Calculated properties

rev-vdW-DF2 predicts that a 2D sheet of P-AuBr (2 layers) has a conduction band minimum below the vacuum level of 3.95 eV.
GGA-PBE gives a thin (11$\bar{2}$0)-oriented layer of AlBN$_2$ (about 7 Å thick, with Sb for the outermost N) a conduction band minimum below the vacuum level of 3.86 eV.
rSCAN predicts that the (0001) surface plane of alpha-quartz SiO$_2$ in No. 154 (7.3 Å film) has a conduction band minimum below the vacuum level of 4.73 eV. Experimentally, SiO2 (phase not stated) has an electron affinity of 0.9 eV.
PBE+D3(BJ) gives a sheet of tetradymite-type Sb2SeTe2 in R-3m (2 layers) a conduction band minimum below the vacuum level of 4.34 eV.
r²SCAN gives the (100) surface of Lu2Si3N4O3 in P-421m (7.6 Å film) a conduction band minimum below the vacuum level of 2.98 eV.
GGA-PBEsol gives the (11-20) surface of GaAlN2 in P3m1 (7.9 Å film) a conduction band minimum below the vacuum level of 3.61 eV.
HSE06@PBE predicts that the (110) surface plane of BTaO$_4$ in No. 141 (13.2 Å film) has a conduction band minimum below the vacuum level of 3.92 eV.
GGA-PBEsol gives the (11$\bar{2}$0) surface plane of w-BN in No. 186 (7.7 Å film) a conduction band minimum below the vacuum level of 2.78 eV. When BN (cubic, F-43m) is measured, the electron affinity is -0.3 eV.
optB88-vdW gives a sheet of ScSbSe2Te in R3m (2 layers) (remark: doubtful) a conduction band minimum below the vacuum level of 6.11 eV.
HSE06@PBE gives the (110) surface plane of ZB InP (8.4 Å film) a conduction band minimum below the vacuum level of 3.68 eV. Measurements on the (110) surface of InP (F-43m) find an electron affinity of 4.38 eV (single crystal, (110) face, photoelectric threshold minus gap).
HSE06@PBE predicts that a 2D sheet of GaTeCl in No. 58 (1 layer) has a conduction band minimum below the vacuum level of 3.96 eV.
r²SCAN predicts that the (001) surface of MgO in Pm-3n (6.6 Å film) has a conduction band minimum below the vacuum level of 3.50 eV. Experimentally, MgO (Fm-3m) has an electron affinity of 1 eV.
GGA-PBEsol gives a 2D sheet of SnSe$_2$ (under +0.5% of biaxial strain in its plane) a conduction band minimum below the vacuum level of 5.37 eV.
revPBE gives the (10$\bar{1}$0) surface plane of WZ AlAs (14.0 Å film) a conduction band minimum below the vacuum level of 3.53 eV. Measurements on AlAs (F-43m) find an electron affinity of 3.5 eV (300 K).
GGA-PBEsol predicts that the (11$\bar{2}$0) surface plane of 4H-ZnS (7.6 Å film) has a conduction band minimum below the vacuum level of 3.53 eV. As measured, ZnS (cubic, F-43m) has an electron affinity of 3.9 eV (298 K).
rev-vdW-DF2 gives a 2D sheet of In$_2$TeSe in No. 31 (2 layers) a conduction band minimum below the vacuum level of 4.67 eV.
r2SCAN+D3(BJ) predicts that a 2D sheet of WS$_3$ in No. 130 (2 layers) has a conduction band minimum below the vacuum level of 4.75 eV.
HSE gives the (10$\bar{1}$0) surface plane of In$_6$SbAs$_2$P$_3$ in No. 157 (13.0 Å film) a conduction band minimum below the vacuum level of 3.84 eV.
GGA-PBEsol gives the (010) surface plane of Ga$_3$In$_2$As$_4$Sb in No. 8 (8.4 Å film) a conduction band minimum below the vacuum level of 3.96 eV.
vdW-DF-C09 predicts that the (001) surface plane of ZnSrO$_2$ in No. 62 (5.6 Å film) has a conduction band minimum below the vacuum level of 2.59 eV.
LDA gives the (010) surface plane of brookite (TiO$_2$) (9.2 Å film) a conduction band minimum below the vacuum level of 5.70 eV. In experiments on TiO2 (rutile, P42/mnm), the electron affinity is 3.9 eV (approximate).
GGA-PBEsol gives the (010) surface plane of NbTaO$_5$ in No. 11 (5.7 Å film) a conduction band minimum below the vacuum level of 3.94 eV.
GGA-PBEsol gives the (110) surface plane of chalcopyrite GaCuSe$_2$ (5.9 Å film) a conduction band minimum below the vacuum level of 4.75 eV. Measurements on GaCuSe2 (I-42d) find an electron affinity of 4 eV.
r2SCAN+D3(BJ)-ATM gives the (100) surface plane of HfO$_2$ in No. 137 (9.0 Å film) a conduction band minimum below the vacuum level of 1.56 eV. Experiment gives HfO2 (phase not stated) an electron affinity of 2.5 eV.
rSCAN gives the (110) surface plane of chalcopyrite SnZnAs$_2$ in No. 122 (4.1 Å film) a conduction band minimum below the vacuum level of 4.28 eV.
r2SCAN+D4 gives the (11$\bar{2}$0) surface plane of In$_3$NP$_2$ in No. 156 (3.9 Å film) a conduction band minimum below the vacuum level of 3.71 eV.
HSE06@PBE predicts that a 2D sheet of ZnSn$_2$O$_3$ in No. 11 (2 layers) has a conduction band minimum below the vacuum level of 2.97 eV.
LDA predicts that the (0001) surface plane of beta-Si$_3$N$_4$ (5.9 Å film) has a conduction band minimum below the vacuum level of 4.14 eV. Measurements on Si3N4 (amorphous) find an electron affinity of 2.1 eV.
RPBE gives a thin (100)-oriented layer of BaHCl (about 9 Å thick) a conduction band minimum below the vacuum level of 1.05 eV.
PBE+D3(BJ) predicts that a 2D sheet of SnGeS$_4$ in No. 10 (1 layer) has a conduction band minimum below the vacuum level of 5.52 eV.
PBEsol+D3 gives a 2D sheet of BiSbSe$_3$ in No. 160 (2 layers) (remark: doubtful) a conduction band minimum below the vacuum level of 5.05 eV.
PBE+D3 gives the (100) surface plane of MgPbO$_2$ in No. 129 (6.4 Å film) a conduction band minimum below the vacuum level of 3.35 eV.